Calculated properties

DFT-r2SCAN run on K6 Ni3 P4 Sb2 in Cmcm, #63 finished: crystallographic density Dx = 3.21 g/cm3, energy relative to competing phases = 63 meV per atom, E_coh = 3.04 eV atom⁻¹